| Crystal | System | Method | Δμz per cell (TS − initial surface, z pointing out of the surface) [e Å] | Hirshfeld charge on the reacting Si atom at the transition state [e] | Hirshfeld charge on the reacting C atom at the transition state [e] | Hirshfeld charge on the reacting F atom at the transition state [e] | Post-reaction outward dipole of the simulation cell minus that of the pre-reaction surface (any gas-phase product excluded) [e Å] |
|---|---|---|---|---|---|---|---|
| Si(111), with one H on each top Si atom | etch step (*Si)3Si• + COF2(g) → (*Si)3SiF + COF(g) (the dangling bond taking F from COF2), 1.15 nm² cell | r²SCAN+rVV10 | -0.21 | 0.09 | 0.25 | -0.09 | -0.13 |